Relaxed structures from a DFT study of O on As's site at the As core of the 30° Shockley partial in AlAs (F-43m)

They can include metastable forms and reference structures, such as a clean host or a free molecule. Learned potentials proposed many of the starting structures, and made any amorphous part.

The defect in the dipole's cell (Al288As287O, charge -2, net moment 1 μB), relaxed in r2SCAN:
576
Lattice="21.4726 -19.6914 0.9582 20.3661 19.6914 -0.876 0 0 16.0645" pbc="T T T"
As 12.517 9.41 -0.381
Al 14.85 10.224 -0.257
Al 28.775 10.276 -0.315
As 17.204 6.127 -0.211
As 24.188 6.14 -0.178
Al 19.53 6.945 -0.177
Al 26.499 6.966 -0.233
As 19.515 9.405 -0.187
As 26.473 9.423 -0.233
Al 21.837 10.229 -0.181
As 14.879 12.69 -0.229
Al 17.213 13.508 -0.152
Al 24.167 13.516 -0.172
Al 24.252 3.681 -0.124
As 21.848 12.686 -0.142
As 17.278 15.969 -0.06
As 24.194 15.966 -0.09
Al 19.614 16.805 -0.035
Al 12.969 -2.897 0.249
Al 26.904 -2.864 0.218
As 29.343 -6.959 0.381
Al 10.713 -6.155 0.42
As 10.688 -3.714 0.382
As 31.692 -3.598 0.369
Al 31.671 -6.086 0.472
As 8.409 -6.973 0.601
Al 6.127 -2.851 0.749
Al 34.049 -2.818 0.828
As 6.245 -0.408 0.881
Al 3.985 0.418 0.937
As 41.272 -0.423 1.074
Al 38.979 0.411 1.136
As 34.213 -0.372 1.229
As 4.274 2.867 1.218
Al 6.675 3.571 1.292
As 6.682 6.07 1.374
Al 34.544 3.757 1.477
As 34.583 6.208 1.511
As 32.236 3.026 1.634
Al 9.008 6.912 1.55
Al 11.348 10.256 1.605
As 11.438 2.814 1.678
As 13.706 6.133 1.707
Al 29.954 7.027 1.655
As 29.937 9.473 1.673
As 9.395 -0.498 1.751
Al 13.745 3.666 1.788
Al 27.72 3.691 1.825
As 20.702 6.131 1.838
As 27.662 6.153 1.768
Al 16.033 6.949 1.787
Al 23.02 6.951 1.83
As 16.024 9.413 1.764
As 22.995 9.408 1.823
Al 18.352 10.229 1.819
Al 25.311 10.232 1.785
As 25.306 12.684 1.822
As 30.079 -0.427 1.917
As 18.442 2.858 1.878
As 25.416 2.862 1.889
Al 20.761 3.672 1.894
As 18.371 12.69 1.858
Al 20.697 13.514 1.876
Al 23.073 16.812 1.941
As 16.244 -0.415 2.016
As 23.246 -0.423 2.028
Al 11.622 0.36 2.008
Al 18.556 0.401 2.009
Al 25.552 0.403 1.998
As 20.748 15.973 1.965
As 18.763 -16.815 2.211
Al 21.084 -15.991 2.175
As 21.148 -13.528 2.25
Al 21.137 -6.15 2.243
As 21.074 -3.692 2.168
Al 16.412 -2.868 2.175
Al 23.391 -2.878 2.174
Al 16.528 -12.685 2.306
Al 23.477 -12.716 2.26
As 23.495 -10.252 2.283
As 16.53 -10.23 2.325
Al 18.845 -9.42 2.281
Al 25.828 -9.447 2.328
As 18.821 -6.963 2.257
As 25.815 -6.981 2.294
Al 14.172 -6.15 2.322
As 14.123 -3.7 2.262
As 28.097 -3.692 2.267
Al 30.42 -2.83 2.305
Al 32.212 0.672 2.303
Al 11.884 -9.403 2.435
As 11.86 -6.95 2.434
Al 28.142 -6.153 2.364
Al 9.521 -2.851 2.376
As 30.499 -10.291 2.466
As 32.841 -6.95 2.511
Al 7.248 -6.173 2.628
Al 35.186 -6.16 2.727
As 7.254 -3.738 2.7
As 35.242 -3.697 2.817
Al 37.599 -2.885 2.915
Al 7.466 0.376 2.921
As 2.86 -0.416 2.962
Al 0.57 0.414 3.029
As 37.818 -0.429 3.123
Al 35.519 0.378 3.221
As 7.812 2.81 3.352
As 35.664 2.862 3.445
Al 33.427 7.024 3.533
Al 10.183 3.582 3.619
As 10.181 6.074 3.592
As 12.515 9.417 3.639
Al 31.141 3.835 3.674
As 31.1 6.269 3.66
Al 12.508 6.936 3.691
Al 28.779 10.262 3.701
As 14.948 2.858 3.824
As 28.885 2.865 3.822
As 17.213 6.135 3.809
As 24.188 6.136 3.836
Al 19.536 6.949 3.842
Al 26.499 6.965 3.781
As 19.517 9.409 3.83
As 26.471 9.42 3.782
Al 14.849 10.234 3.761
Al 21.839 10.23 3.836
As 14.873 12.702 3.791
Al 24.166 13.515 3.847
As 21.938 2.856 3.912
Al 17.268 3.674 3.875
Al 24.246 3.678 3.889
As 21.848 12.688 3.875
Al 17.209 13.513 3.869
As 24.206 15.972 3.927
As 19.758 -0.417 4.022
As 26.683 -0.421 4.04
Al 15.077 0.401 4.022
Al 22.063 0.398 4.018
Al 28.987 0.386 3.96
As 17.265 15.974 3.966
Al 19.601 16.807 3.987
As 12.775 -0.427 4.072
As 22.235 -16.813 4.175
Al 17.604 -15.993 4.232
Al 24.577 -15.995 4.183
As 17.591 -3.689 4.186
As 24.573 -3.701 4.206
Al 19.895 -2.872 4.162
Al 26.894 -2.87 4.242
As 17.67 -13.527 4.299
As 24.639 -13.531 4.269
Al 19.989 -12.708 4.265
Al 26.986 -12.749 4.327
As 27.006 -10.27 4.344
As 20.003 -10.245 4.287
Al 15.369 -9.416 4.341
Al 22.326 -9.432 4.286
As 15.343 -6.965 4.32
As 22.307 -6.971 4.26
Al 24.633 -6.161 4.287
Al 17.651 -6.145 4.261
Al 12.936 -2.876 4.257
As 13.055 -10.221 4.422
Al 29.337 -9.436 4.45
As 29.348 -6.954 4.396
As 10.637 -3.67 4.422
As 31.708 -3.588 4.381
Al 10.693 -6.128 4.452
Al 31.677 -6.081 4.486
As 8.399 -6.985 4.614
Al 6.16 -2.886 4.75
Al 34.088 -2.847 4.832
As 6.32 -0.43 4.934
Al 32.282 0.673 4.893
Al 4.038 0.416 4.979
As 41.229 -0.42 5.104
Al 38.933 0.412 5.171
As 4.256 2.876 5.236
As 34.422 -0.437 5.266
Al 6.615 3.671 5.324
As 6.664 6.139 5.402
Al 34.567 3.767 5.476
As 34.588 6.218 5.524
Al 9.009 6.926 5.569
Al 11.348 10.266 5.623
As 11.412 2.809 5.691
As 32.278 3.007 5.654
As 13.7 6.128 5.724
Al 29.947 7.029 5.687
As 29.935 9.469 5.698
Al 13.738 3.659 5.801
Al 27.708 3.691 5.815
As 27.656 6.151 5.783
Al 16.03 6.948 5.802
Al 23.024 6.95 5.846
As 16.022 9.412 5.779
As 22.995 9.406 5.84
Al 18.351 10.227 5.835
Al 25.31 10.226 5.802
As 25.302 12.677 5.842
As 18.457 2.861 5.899
As 25.405 2.859 5.903
Al 20.771 3.675 5.914
As 20.708 6.133 5.856
As 18.371 12.688 5.872
Al 20.696 13.512 5.892
As 16.302 -0.416 6.027
As 30.272 -0.36 5.959
Al 18.597 0.404 6.021
Al 25.514 0.401 6.026
As 20.749 15.971 5.977
Al 23.072 16.811 5.956
As 23.215 -0.427 6.051
Al 11.632 0.376 6.102
As 18.75 -16.814 6.227
Al 21.075 -15.989 6.191
As 21.068 -3.693 6.186
Al 16.416 -2.87 6.183
Al 23.384 -2.882 6.193
As 21.146 -13.526 6.265
Al 16.534 -12.682 6.322
Al 23.475 -12.709 6.277
As 16.53 -10.228 6.343
As 23.498 -10.246 6.298
Al 18.845 -9.418 6.299
Al 25.832 -9.442 6.343
As 18.816 -6.961 6.275
As 25.824 -6.973 6.309
Al 14.173 -6.154 6.33
Al 21.133 -6.151 6.261
As 14.123 -3.703 6.252
As 28.122 -3.67 6.28
Al 30.45 -2.793 6.317
Al 11.889 -9.427 6.442
As 11.87 -6.986 6.428
Al 28.153 -6.138 6.379
As 30.5 -10.281 6.483
As 32.841 -6.943 6.53
Al 9.55 -2.958 6.536
Al 7.244 -6.19 6.648
As 7.247 -3.754 6.732
Al 35.184 -6.155 6.755
As 35.233 -3.692 6.86
Al 37.588 -2.874 6.945
As 9.58 -0.583 6.907
As 2.854 -0.416 6.969
Al 0.571 0.416 7.033
Al 7.416 0.407 7.007
As 37.781 -0.415 7.185
Al 35.477 0.44 7.308
As 7.785 2.844 7.341
As 35.666 2.902 7.472
Al 10.171 3.581 7.639
As 10.178 6.075 7.609
Al 33.423 7.02 7.553
Al 31.118 3.769 7.667
As 31.108 6.22 7.67
Al 12.505 6.937 7.707
As 12.515 9.418 7.655
Al 28.771 10.257 7.72
As 14.956 2.855 7.836
As 28.85 2.888 7.829
As 17.215 6.14 7.823
Al 26.497 6.955 7.801
As 19.517 9.411 7.847
As 26.467 9.409 7.8
Al 14.851 10.23 7.779
As 14.881 12.695 7.806
Al 29.02 0.436 7.911
As 21.939 2.854 7.935
Al 17.27 3.68 7.888
Al 24.25 3.676 7.91
As 24.185 6.133 7.856
Al 19.537 6.952 7.858
Al 21.838 10.23 7.853
As 21.845 12.688 7.893
Al 17.217 13.512 7.885
Al 24.162 13.514 7.864
As 24.196 15.969 7.945
As 26.717 -0.413 8.026
Al 15.176 0.4 8.044
As 17.283 15.973 7.977
Al 19.622 16.808 8.007
As 12.921 -0.441 8.08
As 19.745 -0.417 8.063
Al 22.053 0.397 8.05
As 22.226 -16.811 8.19
Al 24.562 -15.99 8.205
As 17.583 -3.688 8.205
As 24.58 -3.699 8.219
Al 19.89 -2.872 8.181
Al 17.615 -15.986 8.258
As 17.675 -13.522 8.318
As 24.634 -13.527 8.287
Al 19.994 -12.707 8.285
As 20.008 -10.244 8.304
Al 22.331 -9.432 8.306
As 15.333 -6.963 8.339
As 22.311 -6.97 8.276
Al 24.638 -6.162 8.304
Al 17.644 -6.144 8.28
Al 12.975 -2.895 8.269
Al 26.903 -2.864 8.25
Al 26.974 -12.725 8.363
As 27.001 -10.255 8.37
Al 15.361 -9.416 8.359
As 29.344 -6.955 8.415
As 31.693 -3.596 8.402
As 13.043 -10.217 8.452
Al 29.336 -9.436 8.47
Al 10.738 -6.245 8.483
Al 31.673 -6.083 8.506
As 10.735 -3.839 8.47
As 8.405 -7 8.631
Al 6.14 -2.874 8.769
Al 34.05 -2.817 8.861
As 6.217 -0.417 8.981
Al 3.967 0.419 9.022
As 41.294 -0.422 9.136
Al 38.994 0.41 9.182
As 34.214 -0.371 9.26
As 4.242 2.877 9.252
Al 6.607 3.659 9.341
As 6.661 6.129 9.425
Al 34.545 3.759 9.509
As 34.583 6.21 9.543
Al 9.007 6.915 9.59
Al 11.347 10.258 9.642
As 11.424 2.802 9.7
As 32.236 3.027 9.667
As 13.702 6.129 9.737
Al 29.952 7.026 9.692
As 29.936 9.47 9.713
Al 13.736 3.661 9.807
As 27.661 6.151 9.804
Al 16.03 6.948 9.818
As 16.024 9.412 9.798
Al 25.31 10.23 9.817
As 30.077 -0.427 9.948
As 18.445 2.859 9.918
As 25.416 2.861 9.923
Al 20.763 3.674 9.931
Al 27.719 3.69 9.859
As 20.703 6.132 9.874
Al 23.021 6.951 9.864
As 22.995 9.407 9.857
Al 18.353 10.23 9.854
As 18.375 12.692 9.893
As 25.307 12.68 9.854
Al 20.703 13.517 9.914
As 9.52 -0.589 9.993
Al 11.702 0.359 10.047
Al 25.55 0.402 10.031
As 20.764 15.977 10.004
Al 23.095 16.817 9.987
As 16.275 -0.416 10.106
As 23.244 -0.424 10.063
Al 18.577 0.403 10.068
As 18.766 -16.816 10.248
Al 21.088 -15.993 10.219
As 21.073 -3.692 10.199
Al 16.423 -2.87 10.213
Al 23.39 -2.88 10.207
As 21.151 -13.53 10.287
Al 16.529 -12.685 10.338
Al 23.48 -12.719 10.305
As 23.497 -10.254 10.32
Al 18.845 -9.42 10.313
As 18.82 -6.963 10.287
As 25.815 -6.984 10.332
Al 21.136 -6.151 10.275
As 14.134 -3.705 10.284
As 28.096 -3.692 10.3
Al 30.419 -2.83 10.337
Al 32.211 0.673 10.333
As 16.529 -10.23 10.357
Al 25.829 -9.451 10.374
Al 14.174 -6.154 10.358
Al 28.141 -6.153 10.398
Al 9.56 -2.946 10.443
As 30.499 -10.289 10.503
Al 11.888 -9.419 10.49
As 11.869 -6.973 10.515
As 32.842 -6.949 10.546
Al 7.248 -6.182 10.654
As 7.262 -3.751 10.729
Al 35.186 -6.16 10.762
As 35.243 -3.697 10.851
Al 37.599 -2.885 10.95
Al 7.529 0.348 10.985
As 2.919 -0.417 11.072
Al 0.613 0.409 11.099
As 37.817 -0.43 11.158
Al 35.518 0.378 11.253
As 7.803 2.802 11.334
As 35.665 2.862 11.477
As 10.179 6.049 11.626
Al 33.429 7.017 11.572
Al 10.162 3.547 11.652
Al 31.141 3.834 11.707
As 31.101 6.268 11.695
Al 12.499 6.918 11.725
As 12.513 9.403 11.673
Al 28.781 10.276 11.739
As 17.204 6.126 11.84
Al 26.501 6.972 11.816
As 26.476 9.429 11.816
Al 14.844 10.225 11.796
As 14.872 12.695 11.824
As 14.923 2.84 11.853
As 21.941 2.858 11.947
As 28.885 2.865 11.856
Al 17.25 3.665 11.908
Al 24.249 3.681 11.924
As 24.191 6.141 11.87
Al 19.53 6.947 11.876
As 19.519 9.408 11.863
Al 21.842 10.234 11.871
As 21.863 12.694 11.91
Al 17.207 13.509 11.903
Al 24.185 13.529 11.882
Al 28.988 0.386 11.992
As 17.267 15.97 11.999
As 24.246 15.985 11.964
Al 19.604 16.803 12.021
As 19.771 -0.418 12.074
As 26.684 -0.421 12.072
Al 15.045 0.388 12.094
Al 22.073 0.4 12.059
As 22.245 -16.816 12.219
Al 24.589 -16.008 12.244
As 17.596 -3.693 12.224
As 24.573 -3.702 12.239
Al 19.9 -2.874 12.198
As 12.725 -0.443 12.169
Al 17.605 -15.993 12.268
As 17.67 -13.527 12.332
As 24.643 -13.542 12.316
Al 19.989 -12.708 12.299
As 20.003 -10.245 12.32
Al 22.326 -9.433 12.322
As 22.307 -6.971 12.293
Al 24.633 -6.162 12.322
Al 17.655 -6.147 12.296
Al 12.959 -2.881 12.276
Al 26.894 -2.87 12.274
Al 26.99 -12.762 12.405
As 27.007 -10.28 12.397
Al 15.371 -9.416 12.376
As 15.348 -6.965 12.357
As 29.346 -6.956 12.43
As 31.705 -3.59 12.413
As 13.061 -10.23 12.471
Al 29.335 -9.439 12.488
Al 10.694 -6.114 12.527
Al 31.675 -6.082 12.519
As 10.657 -3.644 12.516
As 8.402 -6.966 12.653
Al 6.204 -2.843 12.781
Al 34.085 -2.849 12.863
Al 32.279 0.672 12.922
As 6.567 -0.432 13.114
As 41.224 -0.424 13.139
Al 4.217 0.376 13.082
Al 38.93 0.413 13.203
As 34.417 -0.439 13.295
As 4.304 2.847 13.281
Al 6.689 3.554 13.397
Al 34.567 3.762 13.509
As 6.691 6.056 13.462
As 34.591 6.211 13.559
Al 9.012 6.91 13.602
As 11.311 2.639 13.736
As 32.278 3.005 13.686
Al 29.948 7.034 13.72
As 29.936 9.476 13.732
Al 11.346 10.257 13.654
Al 13.663 3.559 13.829
Al 27.711 3.695 13.848
As 13.664 6.055 13.754
As 27.658 6.156 13.816
Al 15.999 6.908 13.832
As 16.009 9.382 13.811
Al 25.33 10.262 13.835
As 18.451 2.86 13.929
As 25.409 2.862 13.935
Al 20.769 3.678 13.945
As 20.711 6.138 13.887
Al 23.03 6.963 13.878
As 23.012 9.425 13.873
Al 18.34 10.212 13.867
As 18.368 12.676 13.904
As 25.348 12.726 13.875
Al 20.695 13.506 13.923
As 30.271 -0.362 13.991
As 20.754 15.965 14.007
Al 23.081 16.805 13.982
As 16.29 -0.423 14.074
As 23.224 -0.426 14.087
Al 11.296 0.129 14.149
Al 18.588 0.405 14.061
Al 25.521 0.403 14.06
Al 21.079 -15.992 14.23
As 21.072 -3.694 14.221
Al 16.418 -2.877 14.221
Al 23.387 -2.88 14.226
As 18.753 -16.815 14.262
As 21.146 -13.528 14.3
Al 23.475 -12.714 14.316
As 23.497 -10.249 14.333
Al 18.846 -9.419 14.332
As 18.82 -6.963 14.308
As 25.823 -6.974 14.344
Al 21.136 -6.151 14.294
As 14.125 -3.701 14.292
As 28.121 -3.671 14.312
Al 30.449 -2.794 14.349
Al 16.534 -12.682 14.354
As 16.532 -10.228 14.377
Al 25.831 -9.444 14.385
Al 14.181 -6.149 14.366
Al 28.152 -6.139 14.412
As 30.499 -10.294 14.516
Al 11.89 -9.422 14.484
As 11.878 -6.977 14.481
Al 9.604 -2.619 14.524
O 9.679 -0.749 14.49
As 32.838 -6.95 14.561
Al 7.298 -6.101 14.686
Al 35.181 -6.16 14.786
As 7.337 -3.63 14.777
As 35.229 -3.696 14.891
Al 37.583 -2.878 14.974
As 2.863 -0.425 14.978
Al 0.581 0.417 15.051
As 37.768 -0.417 15.21
Al 8.119 0.072 15.3
Al 35.468 0.438 15.338
As 7.921 2.639 15.4
As 35.664 2.899 15.505
As 10.191 6.076 15.638
Al 33.425 7.016 15.584
Al 10.192 3.591 15.684
Al 31.119 3.768 15.698
As 31.11 6.22 15.7
Al 12.511 6.929 15.736
Al 29.023 0.437 15.944
As 14.928 2.843 15.865
As 28.851 2.889 15.861
Al 17.252 3.667 15.914
Al 15.07 0.39 16.034
As 21.941 2.857 15.964
As 12.777 -0.46 16.073
As 19.75 -0.418 16.09
As 26.721 -0.412 16.06
Al 22.057 0.399 16.081
As 22.243 -16.813 16.222
Al 24.591 -16.006 16.235
As 17.585 -3.69 16.241
Al 19.891 -2.873 16.214
Al 17.611 -15.986 16.289
As 24.642 -13.539 16.317
Al 19.991 -12.706 16.315
As 20.006 -10.244 16.336
Al 22.329 -9.43 16.336
As 22.312 -6.969 16.308
Al 24.637 -6.157 16.335
Al 17.649 -6.146 16.314
As 24.582 -3.696 16.252
As 17.672 -13.522 16.35
Al 26.989 -12.757 16.394
As 27.005 -10.277 16.401
Al 15.364 -9.416 16.392
As 15.339 -6.963 16.374
As 13.05 -10.223 16.482
Al 29.334 -9.441 16.499
